Computed values

HfZr₂Pt₃In₃ (space group Amm2) by PET-OMAD-S (machine-learned potential) => ΔH_f -0.80 eV/atom
Cd₃TiRh₄ (space group P4/mmm) by r2SCAN => ΔH_f -0.39 eV/atom
CaCo2Si2N (space group I4/mmm) by MACE-MPA-0 (machine-learned potential) => ΔH_f -0.76 eV/atom
Ti₃TaNb₂Mo₃Al₃ (space group Cmm2) by PET-OMAD-S (machine-learned potential) => ΔH_f -0.28 eV/atom
BaIn2AgZn (space group I4mm) by SevenNet-l3i5 (machine-learned potential) => ΔH_f -0.35 eV/atom
PtNi₃Se₆ (space group R3) by HSE06 => ΔH_f -0.28 eV/atom
VWCu₂ (space group Cmmm) by rMS-RPBEl => ΔH_f 0.23 eV/atom
SiGe₅ (space group Imm2) by PBEsol => ΔH_f 0.01 eV/atom
W₄AlC₂As (space group P-6m2) by HSE06 (remark: doubtful: it includes the strain energy of another functional's geometry) => ΔH_f 0.15 eV/atom
Y₂AsTe (space group R3m) by SevenNet-0 (machine-learned potential) => ΔH_f -1.47 eV/atom
BaMgHg₂Al₂ (space group P-3m1) by HSE06 => ΔH_f -0.30 eV/atom
MgAg₂GeSSe₃ (space group Cm) by MS2 (remark: doubtful: it includes the strain energy of another functional's geometry) => ΔH_f -0.45 eV/atom
TiHf2Ge6 (space group C222) by HSE06 => ΔH_f -0.43 eV/atom
Ba₂CdSb₂ (space group Cmc2₁) by SCAN (remark: doubtful: it includes the strain energy of another functional's geometry) => ΔH_f -1.01 eV/atom
MgCuIn (space group I4mm) by LDA (remark: doubtful: it includes the strain energy of another functional's geometry) => ΔH_f -0.02 eV/atom
Cs₃RbPd₂TeSe₃ (space group P1) by vdW-DF3-opt2 => ΔH_f -0.90 eV/atom
Na₂CuPS₄ (space group I-4) by LDA => ΔH_f -0.77 eV/atom
CaSnS₂ (space group P4/nmm), initial symmetry P21/m by r2SCAN => ΔH_f -1.41 eV/atom
Sc2SbAsSe6 (space group Pm) by LDA => ΔH_f -0.94 eV/atom
Pb₄CdS₃Se₂ (space group R3m) by HSE06 => ΔH_f -0.58 eV/atom
BaMgS₂ (space group Cmcm) by PBEsol+D3 (remark: doubtful: it includes the strain energy of another functional's geometry) => ΔH_f -1.84 eV/atom
SrScPt₂Ga₂ (space group P-3m1) by HSE06 (remark: doubtful: it includes the strain energy of another functional's geometry) => ΔH_f -1.07 eV/atom
Mg6HgS6Se (space group R3m) by r2SCAN => ΔH_f -1.43 eV/atom
CsRbGa₂S₄ (space group C2) by PET-OMAD-S (machine-learned potential) => ΔH_f -1.06 eV/atom
AlZrIn₆ (space group P4/mmm) by r2SCAN => ΔH_f -0.06 eV/atom
V₄GaGeC₂ (space group P-6m2) by r2SCAN => ΔH_f -0.59 eV/atom
Ta₂Hf₃VC₃ (space group P3m1) by HSE06 => ΔH_f -0.63 eV/atom
Cd₂SiTe₄ (space group I-42m) by r²SCAN+D4 => ΔH_f -0.34 eV/atom
MnPtO₄ (space group P-1) by MS0 (remark: doubtful: it includes the strain energy of another functional's geometry) => ΔH_f -1.25 eV/atom
Ba₂ScO₄ (space group I4/mmm) by HSE06 => ΔH_f -2.72 eV/atom
dilanthanum triselenide (space group R-3c) by r2SCAN => ΔH_f -2.28 eV/atom [lab value: La2Se3 (I-43d): formation enthalpy -223 kcal/mol (298 K)]
WCo₃In₂ (space group P4/mmm) by PBEsol => ΔH_f 0.12 eV/atom